Simulation summary

Within r2SCAN, an O atom (bonded to 1 In and 3 Zn; 3.37 Å from the defect) at an O vacancy (charge 0; the missing O was bonded to 1 In, 1 Ga and 2 Zn; nearest metals Ga at 1.5 Å, Zn at 1.7 Å, In at 2.3 Å, Zn at 2.6 Å and Zn at 3.3 Å) in amorphous InGaZnO4 (remark: such values missed their lab check; a learned potential made the glass; the sign means little, as η is near 1) is found to have a C_Q (e²qQ/h) of ¹⁷O of -1.81 MHz and a quadrupolar asymmetry of 0.95.

An O atom (bonded to 1 In and 3 Zn; 3.68 Å from the defect) at interstitial H (charge -1; as a hydroxyl; nearest metals Zn at 2.0 Å, In at 2.4 Å, In at 2.7 Å, In at 2.7 Å and In at 3.0 Å) in non-crystalline In-Zn oxide of metal composition In:Zn = 1:1 was studied in LAK on r2SCAN geometries (remark: such values missed their lab check; a learned potential made the glass; metals trap two of the electrons, and in HSE06 such forms are almost never as stable as charge +1), where its C_Q (e²qQ/h) of ¹⁷O equals 2.24 MHz.

An O atom (bonded to 2 In and 2 Zn; 2.92 Å from the defect) at interstitial H (charge -1; as a hydroxyl; nearest metals Zn at 2.5 Å, Zn at 2.5 Å, Zn at 2.6 Å, Ga at 2.7 Å and In at 2.8 Å) in a-InGaZnO (In:Ga:Zn = 1:1:2) was studied in HSE06 on r2SCAN geometries (remark: such values missed their lab check; a learned potential made the glass; metals trap two of the electrons, and in HSE06 such forms are almost never as stable as charge +1; includes a lasting rearrangement of the glass), where its C_Q (e²qQ/h) of ¹⁷O equals 4.22 MHz.

An O atom (bonded to 1 In and 3 Zn; 3.73 Å from the defect) at an O vacancy (charge +2; the missing O was bonded to 3 Ga; nearest metals Ga at 1.9 Å, Ga at 1.9 Å, Ga at 2.4 Å, Zn at 2.7 Å and Zn at 3.1 Å) in a-InGaZnO (In:Ga:Zn = 1:3:2) was studied in r2SCAN (remark: such values missed their lab check; a learned potential made the glass), where its C_Q (e²qQ/h) of ¹⁷O equals 2.24 MHz and its quadrupolar asymmetry equals 0.50.